Computed values

crystal	case	theory	remark	free surface segregation energy E_seg (bulk Ru substitutional reference, most stable site on either fracture surface, exothermic negative) [eV]
Mn at the (101̄1)[12̄10] symmetric tilt grain boundary of hcp Ru	0.66 nm² per solute atom	r2SCAN	not checked against measurements	-0.77